aluminum nitride, C_Al by DFT-r2SCAN => nearest-neighbour C–N distance, charge state +1 1.57 Å, off-center distance of the C dopant, charge state +1 0.02 Å, nearest-neighbour C–N distance, charge state 0 1.48 Å, off-center distance of the C dopant, charge state 0 0.63 Å, nearest-neighbour C–N distance, charge state -1 1.56 Å, off-center distance of the C dopant, charge state -1 0.98 Å
gaseous YH(OMe)2, name: hydridodimethoxoyttrium by ωB97M-V//ωB97X-D3(BJ) => Y 5s character of the added electron's orbital in the geometry-optimised anion 37 %, Y 4d character of the added electron's orbital in the geometry-optimised anion 20 %, fraction of the relaxed anion's excess-electron orbital outside the occupied free-atom shells 38 %, r.m.s. radius of the attached electron's orbital in the geometry-optimised anion 2.8 Å
an O vacancy in amorphous In-Zn oxide (In:Zn = 1:3), mean over 3 sites with 2 In + 1 Zn around the O site by DFT-HSE06 (remark: a learned potential made the glass; probably too shallow; leaves out levels buried in the valence band; some of its traps are shallow in r2SCAN, and may ionise in a larger cell) => ε_def − E_CBM (occupied Kohn-Sham level), q = 0 -0.69 eV
magnesium oxide, (Na_Mg + B_Mg) complex, charge 0, Cs symmetry, local vibrational mode: the 4th highest of 4 by DFT-r2SCAN (remark: its lab check passed, but had no case like this) => harmonic vibrational frequency 759 1/cm, harmonic LVM frequency for ¹⁰B instead of ¹¹B at the defect B site 781 1/cm
gaseous OsS, name: osmium monosulfide by ωB97M-V//ωB97X-D3(BJ) (remark: not checked against measurements; a ground state's spin is unsure) => IE_ad 8.50 eV
bare (100) face of TiN, F atom (in F2S, which has no bond to the surface; bonded to S; one of 2 alike) of reacted SF6 (split into F2S (with no bond to the surface) and 4 × F (on Ti)), at a coverage of 0.86/nm² by PBEsol ΔSCF on r²SCAN+rVV10 geometries (remark: its lab check passed, but had no case like this; other products may be lower; a charge-transfer final state, so the main line may lie higher) => F 1s core-level binding energy (CLBE, Fermi-level reference, aligned to one measured peak) 686.03 eV
the gas-phase reaction Y(EtCp)3 + HF → Y(EtCp)2F + EtCpH by ωB97M-V//PBE0-D3(BJ) (remark: not checked against measurements; the reactants first form a complex; the barrier from the reactants' complex may be much higher) => Δ‡H (one step, 298 K, from separated reactants) -29.6 kJ mol⁻¹, single-step Gibbs energy of the transition state relative to separated reactants at 298 K and 1 bar 15 kJ mol⁻¹, single-step Gibbs energy of the transition state relative to separated reactants at 500 K and 1 bar 46 kJ mol⁻¹, single-step Gibbs energy of the transition state relative to separated reactants at 700 K and 1 bar 78 kJ mol⁻¹
gas-phase reaction e + WF3Cl → WF3 + Cl⁺ + 2e by B2GP-PLYP-D3(BJ)//ωB97X-D3(BJ) (remark: not checked against measurements; a ground state's spin is unsure) => 0 K thermochemical threshold energy 16.78 eV
surface reaction Mo(CO)2_ads → Mo(CO)_ads + CO_ads on Mo(321) with a N precoverage of 10.8 × 10¹⁴ atoms/cm², 1.11 nm² of surface per periodic cell by harmonic transition-state theory on rev-vdW-DF2 (remark: this method missed its lab check on clean surfaces' barriers; the surface itself rearranges; the layer rearranges into a higher form than its reference, and a lower one may exist; the layer has a lower arrangement that the search missed; the search may have missed a lower arrangement of the layer; only an estimate, as no saddle converged) => base-10 logarithm of the forward reaction rate constant in s⁻¹ at 200 °C 5.3, base-10 logarithm of the forward reaction rate constant in s⁻¹ at 300 °C 6.6, base-10 logarithm of the forward reaction rate constant in s⁻¹ at 400 °C 7.4
Si2Cl6 adsorbed on amorphous SiO2 with 4.1 Si-CH3 per nm², coverage 0.69 per nm², intact by r²SCAN+rVV10 (remark: one small patch, and a learned potential made the glass) => surface preparation energy (distortion to the adsorption geometry) 0.00 eV, deformation energy of the adsorbate 0.01 eV, interaction energy of the deformed adsorbate and surface -0.51 eV, nonlocal dispersion contribution to the adsorption energy -0.39 eV
β-Si3N4(0001) surface with 6.0 NH2 and 6.0 NH groups per nm², Al atom (bonded to 3 C, and to N of the surface) of intact adsorbed AlMe3, at a coverage of 0.67/nm² by PBEsol ΔSCF on r²SCAN+rVV10 geometries (remark: not checked against measurements) => Al 2p3/2 CLS (ref. Al bonded to 3 C in TMAl gas) -3.39 eV
polar Pca2₁ phase of HfO2 with 12.5 cat.% Al and F on 6.25% of anion sites, zero external stress, random alloy modelled by one Hf28Al4O60F4 SQS by r²SCAN+rVV10 (remark: a more distorted form of the stress-free polar phase is lower) => Born effective charge Z* of Al (average) 3.35 e, Born effective charge Z* of Hf (average) 5.10 e, Born effective charge Z* of O (average) -2.50 e, Born effective charge Z* of F (average) -1.49 e
bare (0001) face of cobalt, reaction AcOH → C2H3O2* + H* (by C-H scission; AcOH = acetic acid), cell footprint 0.84 nm² by rev-vdW-DF2//r²SCAN+rVV10 (remark: not checked against measurements) => reaction energy from the separated reactants to the adsorbed products -0.64 eV
amorphous SiO2 containing one OH for every six silicon atoms (simulated as Si36O75H6), one CO2 molecule, at the transition state in the bottleneck of one simulation cell, centered 0.7 Å from the nearest atom of the unperturbed glass, shortest contact O···H 1.97 Å by r²SCAN+rVV10 (remark: the glass is a bond-switching model; a lower path may be missing) => highest harmonic frequency of the guest (host atoms fixed) 2410 1/cm, 2nd largest harmonic wavenumber of the guest species with the host immobilized 1350 1/cm, harmonic vibrational frequency of the guest's 3rd highest mode with the glass atoms frozen 630 1/cm, harmonic vibrational frequency of the guest's 4th highest mode with the glass atoms frozen 620 1/cm, harmonic vibrational frequency of the guest's 5th highest mode with the glass atoms frozen 210 1/cm, harmonic vibrational frequency of the guest's 6th highest mode with the glass atoms frozen 190 1/cm
diffusion of the Al self-interstitial along the Σ7 (321)[-111] symmetric tilt grain boundary in CsCl-type NiAl by RPBE (remark: not checked against measurements) => migration activation energy E_a,m parallel to [-111] 0.90 eV
InGaZnO4 in a low-density amorphous state at 4.75 g/cm³, Zn atom (bonded to 3 O at 1.87 to 1.89 Å), defect-free, melt-quenched sample 8 by r²SCAN with semicore states (remark: such values missed their lab check; a learned potential made the glass) => zinc-67 quadrupolar coupling C_Q 56.5 MHz
hydroxylated (0001) surface of wurtzite ZnO with 5.6 bridging OH groups per nm², reaction O-H* + Hf(NMe2)4 → O-Hf(NMe2)3* + HNMe2 (Hf(NMe2)4 = tetrakis(dimethylamido)hafnium), 1.08 nm² supercell, gas pressure 10 Pa by transition-state theory on r²SCAN+rVV10 (remark: this method missed its lab check on sticking probabilities; crowded by its periodic images; includes a rearrangement of the surface; the polar slab has an unscreened field) => lg(r_net / s⁻¹) per site, competing pathways excluded, T = 150 °C 4.1, lg(r_net / s⁻¹) per site, competing pathways excluded, T = 250 °C 4.1, lg(r_net / s⁻¹) per site, competing pathways excluded, T = 350 °C 4.0, lg(r_net / s⁻¹) per site, competing pathways excluded, T = 450 °C 4.0
Σ9 (771)/(-5-57)[1-10] asymmetric tilt grain boundary in diamond-cubic C by DFT-PBEsol (remark: from thin grains and few k-points, so it can be tenths of an eV off; the two grains' band edges are offset, which narrows the gap; a lower structure may exist) => energy of the highest occupied state relative to the bulk valence-band top -0.31 eV, energy of the lowest empty state relative to the bulk conduction-band edge -1.98 eV
gas-phase dissociative ionization e⁻ + GeCl2(SMe2) → GeCl2 + Me2S⁺ + 2 e⁻ by PBE0-D3(BJ)//ωB97X-D3(BJ) (remark: not checked against measurements) => 0 K thermochemical threshold energy 9.33 eV
unsupported 8-cation-layer (011) slab cleaved from ferroelectric o-ZrO2 (Pca21), polar axis c, with 1 × (O²⁻ added on the positive face and O²⁻ taken off on the negative face) per 38 Å² cell by r²SCAN+rVV10 (remark: not checked against measurements; it may have no barrier to the lower form; only metastable) => average bond distance in metal layer 1 counting from the positively polarised surface 2.020 Å, average bond distance in metal layer 2 counting from the positively polarised surface 2.129 Å, average bond distance in metal layer 3 counting from the positively polarised surface 2.168 Å, average bond distance in metal layer 4 counting from the positively polarised surface 2.169 Å, average bond distance in metal layer 5 counting from the positively polarised surface 2.163 Å, average bond distance in metal layer 6 counting from the positively polarised surface 2.142 Å
InGaZnO4 (R3m) doped with hafnium to 7.7×10²⁰ atoms/cm³ (6.25% of the zinc sites), crystal with separate Ga and Zn layers, neutral dopants in a periodic supercell, undoped r2SCAN lattice parameters, without SOC by TASK on r²SCAN geometries (remark: the same calculation in HSE06 missed its lab check) => Burstein–Moss shift of the undoped host at the same electron concentration in the rigid-band approximation 1.362 eV, m*_opt (undoped host, rigid bands, same electron concentration) 0.507 m0, unscreened plasma energy of the undoped host in the rigid-band approximation at the same electron concentration 2.04 eV
gaseous Mo(acac)3, acac: acetylacetonato by ωB97M-V//PBE0-D3(BJ) => E_BS(M_S = 1/2) − E(S = 3/2) 63.3 kJ mol⁻¹
bare (110) face of tungsten, reaction [S]* + Ru(tmm)(CO)3 → [S]Ru(tmm)(CO)2* + CO (Ru(tmm)(CO)3 = tricarbonyl(trimethylenemethane)ruthenium) at a full inhibitor layer of butanethiol (bound by BuSH → C4H9* + S* + ½ H2; 2.7 per nm²), less one molecule per cell,, cell footprint 1.48 nm² by optB88-vdW//r²SCAN+rVV10 (remark: not checked against measurements; other bonds change too) => reaction energy from the separated reactants to the adsorbed products -2.22 eV
hydroxylated m-HfO2(-111) slab with 2.3 singly coordinated and 2.3 bridge-bonded OH groups per nm² of surface, F atom (bonded to C, and to Hf of the surface) of intact adsorbed CF4, at a coverage of 0.76/nm² by r²SCAN on r²SCAN+rVV10 geometries => Q_Bader of F (ground state) -0.67 e, q_Bader(F) with the core hole (hole charge included) 0.05 e, number of electrons gained by the adsorbate on core-hole formation from Bader analysis, which overestimates the charge transfer 0.07
the second transition state in the aqueous cleavage of the Si-O bond of Si(CH3)-O at a corner of the cage Si4O6, whose other corners bear H (a cluster model of a low-k organosilicate) by HF2⁻, 3 further explicit waters, etchant at 1 mol/L, associative path; at this point: Si-O breaks and 2 H transfers by ωB97M-V/SMD//B3LYP-D4 => Wiberg bond index (WBI) for the Si-O bond to the departing group 0.29, intrinsic atomic orbital partial charge on the central silicon atom 1.81 e, partial charge on the leaving oxygen from intrinsic atomic orbital analysis -1.04 e
reaction NbH3(cyclo[CCHCHCHCH])(Cp)* → NbH3(Cp)* + cyclo[CCHCHCHCH]* on Si-terminated NbSi2(10-12) by harmonic transition-state theory on r²SCAN+rVV10//rev-vdW-DF2 (remark: the same calculation in rev-vdW-DF2 missed its lab check on barriers; the surface itself rearranges) => lg(k_rev/s⁻¹) at 300 °C, site-normalised, unit coverages -8.2
4H-silicon carbide, (V_C + N_C) complex, lowest-energy structure taken separately for each charge by DFT-HSE06 (remark: not checked against measurements) => relaxation volume at charge -1, Fermi level at the top of the valence band -1.8 Å3, relaxation volume in charge state -1 with the Fermi level at the conduction band minimum -2.2 Å3, ∂E^f/∂ε_biax, (001) plane, tensile ε > 0, q = -1, E_F = VBM 271 meV/%, minimum ∂E_form/∂ε over orientations, uniaxial tension along [100] with lateral relaxation, charge state -1, Fermi level at E_v -59 meV/%, max. dE_f/dε over orientations (uniaxial stress ∥ [100], tensile ε > 0, q = -1, E_F = E_VBM) 190 meV/%
Al(N(CH3)2)2Cl/IrAl(110) (Al/Ir termination) by optB88-vdW//rev-vdW-DF2 (remark: the same calculation in rev-vdW-DF2 missed its lab check) => adsorbate binding energy (negative = attractive) -3.14 eV, ΔE_f (vs. Al(s), CH4(g), NH3(g), HCl(g), H2(g)) -1.28 eV
amorphous 1:4:1 indium-gallium-zinc oxide, Ga atom (neighbours O at 1.87, 1.88, 2.03 and 2.08 Å; H at 1.56 Å; nearest metal Ga at 2.90 Å; 1.56 Å from the defect) at an O vacancy holding one H (charge -1; as H on metal; the missing O was bonded to 3 Ga; nearest metals Ga at 1.5 Å, Ga at 1.6 Å, Ga at 2.1 Å, Ga at 2.7 Å and Ga at 3.4 Å) by DFT-r2SCAN (remark: such values missed their lab check; a learned potential made the glass; metals trap two of the electrons, and in HSE06 such forms are almost never as stable as charge +1) => ⁷¹Ga QCC (C_Q) 36.5 MHz, quadrupolar asymmetry 0.65
gas-phase reaction InH2(NMe2) → InH + HNMe2 by PBE0-D3(BJ) (remark: not checked against measurements) => molar enthalpy of reaction, Δ_rH_m, at 298 K 23.0 kJ mol⁻¹, entropy change of the reaction at 298 K and 1 bar 141 J/(mol K)
bare (100)-oriented silicon surface with asymmetric dimers in a primitive (2×2) pattern, Al atom (bonded to 3 C, and to Si of the surface) of intact adsorbed AlEt3, at a coverage of 0.85/nm² by r²SCAN ΔSCF on r²SCAN+rVV10 geometries (remark: not checked against measurements; at best metastable, as a reacted form is lower) => aluminum 2p3/2 binding energy minus that of aluminum bonded to 3 carbon atoms in gaseous AlEt3 -2.31 eV, initial-state part of the Al 2p3/2 shift (relative to Al bonded to 3 C in gaseous AlEt3) -0.07 eV, final-state (screening) part of the Al 2p3/2 shift (relative to Al bonded to 3 C in gaseous AlEt3) -2.24 eV
180° domain wall on the (100) plane in tetragonal PbTiO3 by r²SCAN+rVV10 (remark: not checked against measurements) => computed band-gap energy (of a single domain, on the supercell's k-mesh) 2.0 eV, computed band-gap energy (with the walls, on the supercell's k-mesh) 2.0 eV, ΔE_VBM relative to a single domain -0.04 eV, CBM shift with respect to the single domain -0.03 eV